Calculated properties

Aluminum at the magnesium position (AlMg) in ordered Mg0.5Cd0.5S (P-4m2) (substituted fraction x = 1/8) was studied in hybrid DFT (HSE06), where its calculated widest band gap in the vicinity of the Fermi level equals 2.726 eV and its calculated gap between the highest occupied and lowest unoccupied levels equals 0.000 eV.
Within DFT (PBEsol), Co2SrSb2 (I4/mmm) (remark: without LO-TO splitting) is found to have a highest-frequency Γ mode without LO–TO splitting of 243 cm-1.
Ta substituting for Zr in a sheet of ZrTiI4 (1 in 6) was studied in DFT (PBEsol), where its net spin magnetic moment per cell equals 1 μB and its maximum site-projected spin moment equals 0.257 μB.
Tungsten at the silicon position (WSi) in ZrSiO4 (I41/amd) (substituted fraction x = 1/6) was studied in hybrid DFT (HSE06), where its calculated widest band gap in the vicinity of the Fermi level equals 3.290 eV, its calculated gap between the highest occupied and lowest unoccupied levels equals 2.173 eV, its net spin magnetic moment per cell equals 2 μB and its maximum site-projected spin moment equals 1.400 μB. In experiments on undoped ZrSiO4 (body-centred tetragonal, I41/amd), the band gap is 6.5 eV (approximate).
Within r2SCAN+D3(BJ)-ATM, a neutral Mo vacancy (next to 2 Mo, 2 Nb and 4 Ti) in Ti2NbMo5 (I4/mmm) (32-atom cell, from the pure elements) is found to have a formation energy of 2.88 eV.
Tin at the gallium position (SnGa) in GaY3S6 (Cmc21) (substituted fraction x = 1/4) was studied in DFT (r2SCAN), where its substitution energy E_sub equals 1.95 eV.
The (10-10) surface of Sc2InN (P63/mmc) (5.6 Å film) was studied in DFT (r2SCAN), where its surface energy per unit area equals 1.59 J m⁻².
A neutral Ir vacancy in Hf2IrAl3 (R-3m) (24-atom cell) was studied in DFT (PBEsol), where its density of states within about 0.4 eV of the Fermi energy equals 0.721 states/eV per atom.
Within DFT (r2SCAN), a neutral vacancy on the gallium sublattice (VGa) (next to 1 Ga, 2 S and 1 Te) in a sheet of ordered GaTe0.5S0.5 (32-atom host supercell) is found to have a net spin magnetic moment per cell of 1 μB and a maximum site-projected spin moment of 0.070 μB.
Within DFT (PBEsol), iron at the cobalt position (FeCo) (site 3 of 3) in Cu2Ni5Co3 (P3m1) (Fe doping level: 16.7%) is found to have a density of states within about 0.4 eV of the Fermi energy of 1.056 states/eV per atom, a spin polarisation near the Fermi level of -62.76 %, a net spin magnetic moment per cell of 17.25 μB and a maximum site-projected spin moment of 2.316 μB.
Within GAM, bromine at the nickel position (BrNi) (site 2 of 2) in Ni4BaO8 (R-3m) (substituted fraction x = 1/8) is found to have a density of states within about 0.4 eV of the Fermi energy of 0.539 states/eV per atom, a spin polarisation near the Fermi level of 17.20 %, a net spin magnetic moment per cell of 5.213 μB and a maximum site-projected spin moment of 1.510 μB.
Germanium at the phosphorus position (GeP) in Cd2RaP2 (P-3m1) (substituted fraction x = 1/12) was studied in DD-PBE0, where its calculated gap between the highest occupied and lowest unoccupied levels equals 0.000 eV.